First-principles data

We ran r²SCAN on r²SCAN+rVV10 geometries on an S atom (bonded to 2 Si of the surface) of adsorbed atomic S on adsorbate-free Si(100) with buckled Si-Si dimers in a p(2×2) arrangement (coverage 0.85 per nm²) and found that its net Bader charge of the sulfur atom in the ground state is -1.22 e, its Bader atomic charge q(S) in the core-hole final state, hole charge counted is -0.75 e and its Bader electrons gained by the adsorbate upon core-hole creation (overestimates the charge transfer) is 0.53.
We ran r²SCAN+rVV10 on perovskite-structured LaGaO$_3$ (stress-free, space group Pnma) (remark: not checked against measurements) and found that its mean distance between lanthanum and its coordinating neighbours is 2.592 Å, its effective coordination number of La is 8.6, its mean distance between gallium and its coordinating neighbours is 1.977 Å and its effective coordination number of Ga is 6.
We ran PBEsol ΔSCF on r²SCAN+rVV10 geometries on a Cl atom (bonded to 3 Ru of the surface; one of 2 alike) of reacted Si2Cl6 (split into Cl4Si2 (on O and Ru) and 2 × Cl (on Ru)) on Ru(0001), with a quarter layer of O in hcp hollows (2×2) (coverage 0.99 per nm²) (remark: not checked against measurements; other products may be lower) and found that its Cl 2p3/2 BE shift (after adding the work function of the surface without adsorbates, reference: Cl attached to Si in Si$_2$Cl$_6$ vapor) is -2.43 eV.
When the reaction Ru(tmm)(CO)3 → Ru(tmm)(CO)2* + CO* (Ru(tmm)(CO)3 = tricarbonyl(trimethylenemethane)ruthenium) at a full inhibitor layer of CF3COOH (bound by CF3COOH → C2O2F3* + ½ H2; 6.1 per nm²) on pristine Cu(111) (1.48 nm² cell) is calculated with r²SCAN+rVV10 (remark: not checked against measurements; a surface atom is drawn up, over an unknown barrier; an unconfirmed saddle), the transition-state energy referenced to the reactants at infinite separation is 1.94 eV, the activation energy E$_a$ referenced to the adsorbed state is 2.28 eV and the change in transition-state energy due to the inhibitor (inhibited − uninhibited, most favorable site on each) is 2.70 eV.